First-principles data

1. SiC: 4H-SiC with 1 C and 2 N added, structure 00af9e: PBEsol energy from the start -0.53 eV
2. HfO2: polar orthorhombic HfO2 with 3 O removed, in charge state +2, structure 7b65ba: PBEsol energy from the start -0.48 eV
3. ZrO2: monoclinic ZrO2 with 3 O removed, in charge state +1, structure 14e62f: r2SCAN energy from the start 0.14 eV
4. GaN: GaN with 1 In, 2 N and 1 Si added, and 2 Ga removed, in charge state +1, structure 42f30b: r2SCAN energy from the start -0.63 eV
5. Si: the Si(001) surface with 1 Cl, 1 Ge and 3 H added, structure 71a776: PBEsol energy from the start -2.88 eV
6. MgO: MgO with 4 H added and 1 Mg removed, in charge state +2, structure 194c62: PBEsol energy from the start -2.07 eV
7. InP: the InP(110) surface with 2 O and 2 H added, and 3 In removed, structure 20e8e0: r2SCAN energy from the start -3.36 eV
8. configuration 186583 of the defect with charge −2 formed by adding 2 B and 3 O to α-quartz SiO2: PBEsol energy from the start -1.36 eV
9. WSe2: monolayer WSe2 with 2 Nb added, and 1 Se and 2 W removed, structure 0049d6: PBEsol energy from the start -0.18 eV
10. Al2O3: the α-Al2O3(0001) surface with 2 Al and 2 F added, and 1 O removed, structure e4b0b9: PBEsol energy from the start -0.04 eV
11. single-layer hexagonal BN after addition of 2 C and 1 Si and removal of 1 B and 1 N (structure 146187): PBEsol energy from the start -3.03 eV
12. Ru: the Ru(0001) surface with 1 C, 1 Ru and 3 H added, structure 1e02d0: PBEsol energy from the start -0.69 eV